Ba₄H₄At₃I in I4mm, No. 107 by DFT-PBEsol => lowest ω_opt(Γ) (< 0 if imaginary) 48.65 cm-1, ε_∞ (isotropic average) 5.269, static refractive index n(0) averaged over directions 2.296, linear birefringence (e-ray index minus o-ray index) 0.023
tetradymite-type Sb₂SeTe₂, at p = 4 GPa by rVV10 => lowest ω_opt(Γ) (< 0 if imaginary) 52.37 cm-1